DFT results

Compound & Case & Theory & Remark & Bader charge of the attacked Zr [e] & Bader charge of the leaving O [e] & Bader charge of the molecule's Br [e] & Bader charge of the transferred H [e] \\
\hline
a-ZrO$_{2}$ & reaction Zr-O + HBr → Zr-Br + H-O of one molecule with one Zr-O bond, TS for attack on Zr at one typical site: 2.18 Å bond, Zr with 7 O neighbors, leaving O with 3 Zr neighbors, angles to the bond 102° and 103° & r2SCAN+rVV10 & a learned potential made the glass; other bonds change too; the attacked bond doesn't fully break & 2.63 & -1.25 & -0.25 & 0.12 \\